Simulation summary

According to HISS, substitutional P on the Al site (PAl) in alpha-Al<sub>2</sub>O<sub>3</sub> (total magnetic moment 0 μB for q = +2 and 1 μB for q = +1) (remark: one charge is never the lowest (negative U)) has a ΔQ (+2/+1) of 3.44 amu^½ Å and a maximum atomic displacement between charge states +2 and +1 of 0.37 angstrom.

At the HSE06 on r2SCAN geometries level, a Ga atom (bonded to 4 O; 3.35 Å from the defect) at interstitial H (charge -1; as H on metal; nearest metals Ga at 1.6 Å, Ga at 2.2 Å, Ga at 3.2 Å, Ga at 3.3 Å and In at 3.4 Å) in amorphous In-Ga-Zn oxide (In:Ga:Zn = 1:4:1) (remark: such values missed their lab check; a learned potential made the glass; usually not the lowest form at this charge; includes a lasting rearrangement of the glass; the sign means little, as η is near 1) shows a ⁷¹Ga quadrupolar coupling constant C_Q of 8.1 MHz.

At the ωB97M-V//ωB97X-D3(BJ) level, the gas-phase ligand exchange Pt(acac)2 + AlH(CH3)2 → PtH(acac) + Al(acac)(CH3)2 (acac: acetylacetonate) shows an Eckart-barrier tunneling enhancement factor at the highest saddle point at 100 °C of 1, an Eckart-barrier tunneling enhancement factor at the highest saddle point at 200 °C of 1, an Eckart-barrier tunneling enhancement factor at the highest saddle point at 300 °C of 1 and an Eckart-barrier tunneling enhancement factor at the highest saddle point at 400 °C of 1.

At the RPBE level, SiC (space group P63mc) (4H polytype, in shear on (0001) along [2-1-10], other stresses relaxed) (remark: the same calculation in r2SCAN missed its lab check) shows a τ<sub>ideal</sub> (true shear stress, first peak) of 30.7 GPa.

At the HSE06 level, a Ti monovacancy (VTi) in rutile TiO<sub>2</sub> (charge -3, spin 1/2, about C1 symmetry, nucleus: Ti with 6 O at 1.86 to 2.11 Å, 3.2 Å from the atom with the most spin) (remark: this charge is never the stable one) shows a ⁴⁷Ti isotropic hyperfine coupling constant of 0.68 MHz, an axial component of the ⁴⁷Ti hyperfine tensor, (A∥ − a<sub>iso</sub>)/2 of -0.14 MHz, a quadrupole coupling constant eQV_zz/h for titanium-47 of -14.9 MHz, a quadrupolar asymmetry parameter η<sub>Q</sub> of 0.26, a net unpaired spin inside the atomic Voronoi polyhedron of -0.002 electrons and a d-projected spin magnetization within the atom's PAW sphere of -0.001 electrons.

According to HSE06 on r2SCAN geometries, an In atom (bonded to 4 O; to 5 O without the defect; 2.42 Å from the defect) at an O vacancy (charge +2; the missing O was bonded to 1 In, 1 Ga and 1 Zn; nearest metals In at 2.4 Å, Zn at 2.5 Å, Ga at 3.0 Å, Ga at 3.4 Å and Zn at 3.8 Å) in a-InGaZnO<sub>4</sub> (low density, 4.75 g/cc) (remark: such values missed their lab check, which had only other elements; a learned potential made the glass; includes a lasting rearrangement of the glass) has a QCC C_Q for In-115 of 415 MHz.

According to r2SCAN on HSE06 geometries, substitutional N on the O site next to the H interstitial (N<sub>O</sub>–H<sub>i</sub>) in α-quartz SiO<sub>2</sub> (space group #154) (charge +1, spin 1/2, about C1 symmetry, nucleus: O with 2 Si at 1.58 to 1.63 Å, 2.7 Å from the atom with the most spin) (remark: in a test radical the isotropic part was over 25% off the all-electron value) has an a<sub>iso</sub>(¹⁷O) of -3.37 MHz and an A<sub>dip</sub>(¹⁷O) (A∥ = A<sub>iso</sub> + 2A_dip) of -7.78 MHz.

At the optB86b-vdW level, a parallel bilayer of MoS2 in AbA BcB stacking (under a vertical pressure of 2 GPa, sites lettered from the bottom, anions in capitals) (remark: not checked against measurements; sensitive to the choice of valence shells) shows an interlayer separation measured between the facing planes of atoms of 2.835 angstrom.